Simulation summary

When bcc vanadium metal (orientation-averaged, single crystal, diffuse surface scattering (p = 0)) is calculated with PBEsol + a Boltzmann size-effect model (remark: the mean free path is too short for Boltzmann transport to be reliable), the ρ_film (5 nm, 295 K) is 26.2 μΩ·cm, the ρ_film (10 nm, 295 K) is 24.5 μΩ·cm, the ρ_film (20 nm, 295 K) is 23.8 μΩ·cm and the ρ_film (50 nm, 295 K) is 23.3 μΩ·cm.
When an O atom (bonded to 1 In and 4 Zn; to 1 In and 3 Zn without the defect; 3.77 Å from the defect) at interstitial H (charge +1; as a hydroxyl; nearest metals Zn at 2.5 Å, Zn at 2.5 Å, In at 2.7 Å, In at 2.9 Å and Zn at 3.1 Å) in amorphous oxide of In and Zn in the atomic ratio 1:2 is calculated with LAK on r²SCAN geometries (remark: such values missed their lab check; a learned potential made the glass; includes a lasting rearrangement of the glass), the oxygen-17 quadrupolar coupling C_Q is 1.91 MHz.
When the reaction O-H* + NbF5 → O-NbF4* + HF (first ligand exchange) on α-cristobalite SiO₂(101) with a single-silanol density of 4.9 nm⁻² (1.63 nm² supercell) is calculated with RPBE//r²SCAN+rVV10 (remark: r2SCAN+rVV10 missed its lab check on barriers), the E_act (adsorbed reactants → TS) is 0.83 eV, the ΔETS (vs. separated reactants) is 0.44 eV, the backward activation energy from the adsorbed product complex is 0.62 eV and the maximum rise in energy from any state to a later one on the full reaction and desorption profile is 0.83 eV.
We ran DFT-r2SCAN on an O atom (bonded to 1 In and 3 Ga; 2.63 Å from the defect) at an O vacancy holding two H (charge +2; as one H on metal and a hydroxyl; the missing O was bonded to 2 In, 1 Ga and 1 Zn; nearest metals In at 2.0 Å, Zn at 2.1 Å, Ga at 2.3 Å, In at 2.8 Å and Zn at 3.2 Å) in amorphous InGaZnO4 (remark: such values missed their lab check; a learned potential made the glass) and found that its oxygen-17 quadrupolar coupling C_Q is -2.86 MHz and its η (EFG) is 0.82.
We ran rev-vdW-DF2//r²SCAN+rVV10 on the reaction GeH4(g) → GeH3* + H* (dissociative adsorption) at the two atoms of the upper terrace's last dimer (bare Si and bare Si) on Si(001)-(2×1):H surface with SB steps of the rebonded type, bare only at the reaction site (4.73 nm² surface cell) (remark: not checked against measurements) and found that its energy of adsorption before reaction, with negative values for bound states is -0.22 eV and its reaction energy ΔE, separated reactants → product is -2.20 eV.
We ran ωB97M-V//ωB97X-D3(BJ) on the gas-phase dissociation GeF2Br2 → GeFBr2 + F (remark: not checked against measurements) and found that its 0 K bond dissociation energy is 5.03 eV.
We ran RPBE on diffusion of the N self-interstitial in bulk WC-type TaN (remark: not checked against measurements) and found that its activation energy for migration is 2.42 eV.
When the reaction Ru(MeCp)2(g) + 5 chd(g) → Ru(s) + 5 C6H6(g) + 6 C2H4(g) (chd: 1,3-cyclohexadiene) is calculated with CCSD(T) with measured sublimation enthalpies, the heat of reaction at 298 K (ΔH) is 0.54 eV.
When a substrate-free Hf₀.₅Zr₀.₅O₂ film 8 cation layers thick, cut parallel to the (112) plane of the tetragonal P42/nmc crystal (3.6 x 3.6 x 5.2 Å reference cell for hkl, interleaved Hf and Zr planes, top and bottom surfaces each with 3 H₂O adsorbed per 37 Å² cell) is calculated with r²SCAN+rVV10 (remark: not checked against measurements; it may have no barrier to the lower form; some molecules are loosely bound and turn easily; sensitive to the arrangement of H; only metastable), the unsigned vacuum potential jump ΔV_vac between opposite faces is 0.01 eV.
We ran PBE0-D3(BJ)//ωB97X-D3(BJ) on the gas-phase ion-pair formation e⁻ + MoO(acac) → MoO⁺ + acac⁻ + e⁻ (acac: acetylacetonato) (remark: not checked against measurements; a ground state's spin is unsure) and found that its thermochemical threshold at 0 K is 9.94 eV.
When the reaction SiI2* → SiI* + I* on Si-terminated ZrSi2(021) (axes c < a < b) is calculated with optB88-vdW//rev-vdW-DF2 (remark: the same calculation in rev-vdW-DF2 missed its lab check), the intrinsic activation energy of the surface step, from the adsorbed reactant is 0.01 eV and the apparent activation energy relative to the gas-phase reactant is -2.43 eV.
When the reaction N-H* + HfCp2Me2 → N-Hf(C5H5)2Me* + CH4 (HfCp2Me2 = bis(cyclopentadienyl)dimethylhafnium) at a full inhibitor layer of acetic acid (bound by AcOH + NH2* → C2H3O2* + NH3; 4.3 per nm²), less one molecule per cell, on amorphous Si₃N₄ film surface with NH₂ and NH site densities of 4.3 and 4.3 nm⁻², respectively (lateral cell area 1.16 nm², under 10 Pa of gas) is calculated with transition-state theory on ωB97M-V//r²SCAN+rVV10 (remark: not checked against measurements; its edge-sharing tetrahedra may be unusually reactive; one patch of a glass that a learned potential made; the slab has a lower form; with estimated vibrations), the base-10 logarithm of the per-site net rate in s⁻¹ at 150 °C, assuming no competing reactions is -10.7, the base-10 logarithm of the per-site net rate in s⁻¹ at 250 °C, assuming no competing reactions is -9.3 and the base-10 logarithm of the per-site net rate in s⁻¹ at 350 °C, assuming no competing reactions is -8.3.
We ran ωB97M-V//ωB97X-D3(BJ) on the gas-phase oxidative addition Ru(C2H5)Cp(CO) + HCl → RuH(C2H5)CpCl(CO) (remark: this method missed its lab check on transition metals' reaction enthalpies; a species has a lower, rearranged form) and found that its ΔH_rxn at 298 K is -36.8 kJ/mol, its ΔG_rxn (100 °C, 1 bar) is 17.9 kJ/mol, its ΔG_rxn (200 °C, 1 bar) is 32.7 kJ/mol, its ΔG_rxn (300 °C, 1 bar) is 47.5 kJ/mol and its ΔG_rxn (400 °C, 1 bar) is 62.1 kJ/mol.
When CuF adsorbed on Cu(111) is calculated with r²SCAN+rVV10//rev-vdW-DF2 (remark: the same calculation in rev-vdW-DF2 missed its lab check), the chemisorption or physisorption energy (negative if bound) is -2.92 eV and the ΔEf (vs. Cu(s), HF(g), H₂(g)) is 0.53 eV.
We ran ωB97M-V/SMD//B3LYP-D4 on the aqueous SiH(GeH₃)(OH)-GeH₃ + HF reaction (Si–Ge cleavage, SiGe cluster model) (1 M etchant, 3 more waters treated explicitly, associative channel, distinct from the lowest-lying path found) (remark: this method missed its lab check; a structure keeps a stray imaginary mode; ωB97M-V's barriers for Ge and SiGe are far above those from measured etch rates) and found that its effective activation Gibbs energy at 25 °C (maximum rise above the lowest preceding minimum, reactants included) is 75.3 kJ/mol.
When bis(ethylbenzene)molybdenum adsorbed on a full inhibitor layer of ethanol (bound by EtOH → C2H5O* + ½ H2; 5.9 per nm²) on bare Mo(110) surface (1.54 nm² supercell) is calculated with transition-state theory on optB88-vdW//r²SCAN+rVV10 (remark: not checked against measurements; with estimated vibrations), the lg(k_des/s⁻¹), molecular desorption, T = 150 °C is 12.1.
We ran DFT (LDA) on wurtzite GaN doped with 25% Sb on the cation sites (single-domain, fully relaxed Ga₃₆Sb₁₂N₄₈ supercell, one special quasi-random structure) (remark: the same calculation in r2SCAN+rVV10 missed its lab check; the gap is narrow, which makes responses unsure) and found that its d31 is 1.6 pm/V and its d15 is -4.0 pm/V.
We ran PBE0-D3(BJ) on the gas-phase reaction Hf(CH2Ph)Cl3 → HfCl3 + CH2Ph (remark: not checked against measurements) and found that its BDE_298 is 273.0 kJ/mol and its entropy of reaction at 298 K and 1 bar is 176 J/(mol K).
When the reaction HfCl* + F* + HCl(g) → HfCl2* + HF(g) at a top Hf atom (originally bonded to 6 F) on amorphous-state HfF₄ (1.39 nm² surface cell) is calculated with r²SCAN+rVV10 (remark: not checked against measurements; one site of one small amorphous model), the reaction energy of the ligand's uptake is 0.25 eV.
When cubic SiC (3C, F-43m) with 3.7% of the carbon atoms replaced by aluminum (1.8×10²¹ cm⁻³) (periodic dopants in the neutral charge state, lattice vectors of the r2SCAN-relaxed undoped host, spin-orbit effects omitted) is calculated with HSE06 on r²SCAN geometries (remark: not checked against measurements; the valence band edge is ill-defined), the theoretical mean energy of the second-lowest minority-spin impurity band in the gap (above the valence band edge) is 1.91 eV, the theoretical bottom of the second-lowest minority-spin impurity band in the gap (above the valence band edge) is 1.47 eV, the theoretical top of the second-lowest minority-spin impurity band in the gap (above the valence band edge) is 2.19 eV, the filling of the second-lowest minority-spin impurity band in the gap is 56 %, the share on Al of the second-lowest minority-spin impurity band in the gap is 20 % and the contribution of the neighbors of Al to the second-lowest minority-spin impurity band in the gap is 32 %.
When the reaction 1/2 H2(g) → H(surface) on H-adsorbed Rh(111) (θ = 5.4 H/nm², initially adsorbate-free surface) (0.75 nm² surface cell) is calculated with rev-vdW-DF2//r²SCAN+rVV10 (remark: r2SCAN+rVV10 missed its lab check; its electronic state is in doubt; r2SCAN+rVV10's magnetism here may be an artefact), the average reaction energy from zero to this coverage is -0.52 eV and the average reaction energy from 4.0 per nm² to this coverage is -0.51 eV.
When the gas-phase reaction RuCp2 + SiH(OSiH3)3 → RuHCp + Si(OSiH3)3(cyclo[CHCHCHCHCH]) (second reactant: a molecular model of a hydride; surface modeled: silica) is calculated with r²SCAN-D4//ωB97X-D3(BJ) (remark: not checked against measurements), the relative enthalpy ΔH of the singlet TS in step 1 of 2 at 298 K (separated reactants as zero) is 126.3 kJ/mol.
We ran DFT-r2SCAN on the C_O–Sr_Hf complex in monoclinic hafnium(IV) oxide in P2₁/c, #14 (charge +2, at a 3-fold site of O, C1 symmetry, atom: the defect's C, with 2 O and 2 Hf as neighbours) and found that its on-site force constant along the stiffest axis (all other atoms fixed) is 52.5 eV/Å², its middle eigenvalue of the on-site force-constant matrix with all other atoms held fixed is 37.0 eV/Å² and its on-site force constant along the softest direction (all other atoms fixed) is 14.4 eV/Å².
When the tellurium–lutetium neutral-atom pair in isolation (lowest electronic state found, relative to the separated-atom limit) is calculated with scalar-relativistic MP2 (remark: not checked against measurements), the interaction energy ΔE_int at 2 Å is 1.040 eV, the interaction energy ΔE_int at 2.2 Å is -2.384 eV and the interaction energy ΔE_int at 2.4 Å is -3.731 eV.
When Si substituting for Co at the coincidence interface of Si-terminated CoSi2(111) with N-terminated wurtzite AlN(000-1) (AlN strained 0.7% and 0.7% to fit a 9:13 surface-cell match at 13.9°, antisite density one per 1.10 nm²) is calculated with RPBE (remark: not checked against measurements; an idealized interface, with no sites tried inside the AlN), the lowest segregation energy, referenced to a substitutional site in bulk CoSi₂ (negative values favour segregation) is -0.75 eV.
When the Si_C–V_C complex in 4H-carborundum (4H polytype, charge +2, C1 symmetry, local vibrational mode: the 2nd highest of 2, in a phonon gap) is calculated with HSE06 at r²SCAN's lattice (remark: its lab check passed, but had no case like this), the harmonic frequency is 650 cm⁻¹.
We ran DD-r²SCAN on P on O's site in wurtzite ZnO in P63mc (in its lowest form at each charge) (remark: not checked against measurements) and found that its lowest eigenvalue of the elastic dipole tensor in charge state 0 (positive for lattice expansion) is 11.2 eV, its second-largest principal component of the elastic dipole tensor for charge state 0 (positive if the defect expands the lattice) is 14.2 eV and its maximum eigenvalue of the elastic dipole tensor Pij for q = 0 (positive = expansive) is 14.7 eV.
We ran DFT (LDA) on Sc-Ta co-doped m-Hf₀.₅Zr₀.₅O₂ (P21/c), 3.12 cat% Sc and 3.12 cat% Ta (zero stress, one Hf₁₅Zr₁₅ScTaO₆₄ special quasirandom structure (SQS)) and found that its mean static dielectric constant at fixed strain is 18.7, its smallest principal component of the clamped static dielectric tensor is 15.2, its middle principal static relative permittivity at fixed strain is 19.4 and its highest principal static relative permittivity at constant strain is 21.4.
We ran r²SCAN+rVV10//rev-vdW-DF2 on loss of one H atom from adsorbed SiHCH₃ to the surface, forming SiCH₃* and H*, on Si-terminated MoSi₂(112) in the tetragonal phase (remark: not checked against measurements; the surface itself rearranges) and found that its reaction energy for separately adsorbed reactants and products is -0.34 eV.
When the rupture of the Si–N linkage upon HF₂⁻ attack on Si(NH₂)₂(OH)–NH₂ (a molecular model of silicon nitride) in aqueous media (1 M etchant, 3 more waters treated explicitly, associative channel) is calculated with B3LYP-D4/C-PCM (remark: this method missed its lab check; ωB97M-V's Si-N barriers are far below those from measured etch rates), the free-energy increase ΔG at 25 °C between the two states identified by ωB97M-V as setting the barrier is 38.2 kJ/mol.
When the Si_Al–V_Al complex in theta-aluminum(III) oxide (minimum-energy configuration at every charge state) is calculated with DFT-HSE06 (remark: not checked against measurements), the relaxation volume at charge -2, Fermi level at the top of the valence band is -2.5 Å^3, the trace of the relaxation volume tensor for q = -2, EF at the CBM is -17.0 Å^3, the ∂E^f/∂ε_biax, (001) plane, tensile ε > 0, q = -2, EF = VBM is 154 meV/% and the first derivative of the defect formation energy with respect to tensile strain, [100] uniaxial stress, q = -2, Fermi level pinned at the top of the valence band is -86 meV/%.
When an N atom (in C8H24N4Ta; bonded to 2 C and Ta; one of 3 alike) of reacted Ta(NMe2)5 (split into C8H24N4Ta (on Co and Si) and C2H6N (on Si)) on (111)-oriented CoSi₂ with a bare surface ending in the atomic planes Si, Co, Si (adsorbed at a surface density of 0.91 × 10¹⁴ per cm²) is calculated with RPBE ΔSCF on r²SCAN+rVV10 geometries (remark: its lab check passed, but had no case like this; other products may be lower), the binding energy Eb of the nitrogen 1s level with respect to the Fermi energy after calibration to one experimental line is 398.03 eV.